Computed values

| Compound | Case | Method | Remark | Result |
|---|---|---|---|---|
| a-HfO₂/a-InGaZnO₄ stack | O atom (bonded to 1 Ga at 1.86 Å and 2 Hf at 2.02 to 2.13 Å; 0.7 Å into the amorphous HfO2 from the interface) in a stack | PBEsol ΔSCF on HSE06 geometries | atoms' shifts narrowly missed their lab check; one small model of the interface | O 1s chemical shift from the average binding energy in the bulk-like region of the amorphous HfO₂ 0.93 eV; O 1s binding-energy shift in the initial-state approximation, referenced to the mean line inside the amorphous HfO₂ layer 0.80 eV; final-state contribution to the O 1s core-level shift relative to the mean line inside the amorphous HfO₂ 0.13 eV |
| W(110)/a-HfO₂/W(110) MIM structure with 6.2 added oxygen atoms per nm² | added O atom (bonded to 3 W at 2.03 to 2.08 Å; 1.3 Å outside the electrode's outer plane) at interstitial O (1.3 Å outside the electrode's outer plane) in a stack | PBEsol ΔSCF on r²SCAN geometries | atoms' shifts narrowly missed their lab check; one small model of the interface; the stack has a lower, rebuilt form; includes a wider rearrangement of the stack; the shift's zero is unsure by a few tenths of an eV | O 1s BE shift (reference: mean peak position in defect-free amorphous HfO₂, 3–5.5 Å from the metal) -0.40 eV; initial-state contribution to the O 1s core-level shift relative to the average line 3 to 5.5 Å from the metal in defect-free amorphous HfO₂ 0.50 eV; final-state binding-energy shift ΔE_final of O 1s w.r.t. the site average in pristine a-HfO₂ at a distance of 3 to 5.5 Å from the metal -0.90 eV |
| SiO₂/Si(001) structure after nitridation | O atom (bonded to 2 Si at 1.61 to 1.63 Å with an angle of 142°; 2.1 Å from the defect's centre; 5.5 Å into the amorphous SiO2 from the other interface) at a Si dangling bond (backed by three O) with added Cl (charge 0; 5.7 Å into the amorphous SiO2 from the interface) in a stack | r²SCAN ΔSCF on HSE06 geometries | atoms' shifts narrowly missed their lab check; one small model of the interface | O 1s binding energy shift with respect to the same atom without the defect 0.30 eV |
| a-InZnO (In:Zn = 2:1) | O atom (neighbours In at 2.10 Å (which has 5 O), In at 2.13 Å (5 O), In at 2.20 Å (5 O); 2.62 Å from the defect) at an O vacancy holding one H (charge +1; as H on metal; the missing O was bonded to 4 In; nearest metals In at 2.1 Å, In at 2.2 Å, In at 2.4 Å, In at 2.8 Å and Zn at 3.7 Å) | LAK ΔSCF on r²SCAN geometries | not checked against measurements; a learned potential made the glass; the structure isn't a minimum in HSE06; without the cell's charged background, about 0.2 eV higher per unit of positive charge | oxygen 1s core-level binding energy minus its mean value in the film without defects 0.34 eV |
| hydroxylated monoclinic HfO2(-111), with 2.3 terminal OH and 2.3 bridging OH per nm² | O atom (in Cl3HMoO; bonded to H and Mo, and to Hf of the surface) of the adsorbed product of the step O-MoCl4* + H2O → O-MoCl3(OH)* + HCl (earlier: MoCl5 binds at O-H and loses Cl as HCl), coverage 0.76 per nm² | HSE06 ΔSCF on r²SCAN+rVV10 geometries | not checked against measurements; the product may have lower forms | XPS chemical shift of O 1s vs. O bonded to 2 H in H₂O(g) -3.02 eV |
| amorphous In-Zn oxide (In:Zn = 1:1) | O atom (neighbours Zn at 1.92 Å (which has 4 O), Zn at 2.00 Å (5 O), In at 2.09 Å (5 O), Zn at 2.16 Å (6 O)), defect-free, quenched sample 6 | r²SCAN ΔSCF | not checked against measurements; a learned potential made the glass | oxygen 1s core-level binding energy minus its mean value in the film without defects -0.20 eV |
| a-InZnO (In:Zn = 1:3) | O atom (neighbours Zn at 1.92 Å (which has 3 O), Zn at 1.98 Å (4 O), In at 2.15 Å (6 O); 2.23 Å from the defect) at an O vacancy with one H 3.9 Å away (charge -1; as H on metal; the missing O was bonded to 1 In and 3 Zn; the metals nearest to the vacant site are Zn at 1.5 Å, Zn at 1.7 Å, Zn at 1.8 Å, Zn at 2.6 Å and Zn at 2.9 Å) | LAK ΔSCF on r²SCAN geometries | not checked against measurements; a learned potential made the glass; metals trap two of the electrons, and in HSE06 such forms are almost never as stable as charge +1; without the cell's charged background, about 0.2 eV higher per unit of positive charge | oxygen 1s core-level binding energy minus its mean value in the film without defects -0.74 eV |
| monoclinic-phase (001) HfO₂ on top of a-SiO₂ | O atom (bonded to 2 Hf at 1.90 to 1.94 Å with an angle of 137°; 2.7 Å from the defect's centre; 0.9 Å into the monoclinic HfO2 from the interface) at an O vacancy (charge 0; 3.5 Å into the monoclinic HfO2 from the interface) in a stack | HSE06 ΔSCF | atoms' shifts narrowly missed their lab check; one small model of the interface | O 1s binding energy shift with respect to the same atom without the defect -0.06 eV |
| nitrided SiO₂/4H-SiC (polar faces) | O atom (bonded to 3 Si at 1.76 to 1.79 Å; 4.5 Å from the defect's centre; 5.4 Å into the amorphous SiO2 from the interface at the Si face (0001) of 4H-SiC) at an O vacancy (charge +2; 2.3 Å into the amorphous SiO2 from the interface at the C face (000-1) of 4H-SiC) in a stack | r²SCAN ΔSCF on HSE06 geometries | atoms' shifts narrowly missed their lab check; one small model of the interface; not converged with the cell's size | O 1s binding energy shift with respect to the same atom without the defect 3.53 eV |
| bare Ta(110) | O atom (bonded to 3 Ta of the surface) of reacted CO2 (split into CO (on Ta) and O (on Ta)), coverage 0.81 per nm² | r²SCAN ΔSCF on r²SCAN+rVV10 geometries | not checked against measurements; other products may be lower | ΔBE(O 1s) vs. O bonded to C in CO₂(g) (adsorbate-free surface work function Φ added) -6.15 eV; O 1s BE shift, initial-state part (adsorbate-free surface WF added, reference: O bonded to C in gas-phase CO₂) -0.98 eV; electronic relaxation part of the work-function-corrected oxygen 1s XPS shift vs. O attached to C in CO₂ vapour (Φ of the adsorbate-free surface added) -5.17 eV |
| a-InZnO (In:Zn = 1:2) | O atom (of a hydroxyl; neighbours Zn at 1.99 Å (which has 4 O), Zn at 2.03 Å (4 O), Zn at 2.12 Å (6 O); H at 0.986 Å; 0.99 Å from the defect) at interstitial H (charge +1; as a hydroxyl; nearest metals Zn at 2.3 Å, Zn at 2.4 Å, In at 2.5 Å, Zn at 2.5 Å and Zn at 2.6 Å) | LAK ΔSCF on r²SCAN geometries | a learned potential made the glass; without the cell's charged background, about 0.2 eV higher per unit of positive charge | oxygen 1s core-level binding energy minus its mean value in the film without defects 1.47 eV |
| a-GaZnO (Ga:Zn = 1:2) | O atom (of a hydroxyl; neighbours Zn at 1.88 Å (which has 4 O), Zn at 1.90 Å (3 O); H at 0.973 Å; 0.97 Å from the defect) at interstitial H (charge -1; as a hydroxyl; nearest metals Zn at 2.4 Å, Zn at 2.4 Å, Ga at 2.5 Å, Zn at 2.9 Å and Zn at 3.1 Å) | LAK ΔSCF on r²SCAN geometries | a learned potential made the glass; metals trap two of the electrons, and in HSE06 such forms are almost never as stable as charge +1; includes a lasting rearrangement of the glass; without the cell's charged background, about 0.2 eV higher per unit of positive charge | oxygen 1s core-level binding energy minus its mean value in the film without defects 0.80 eV |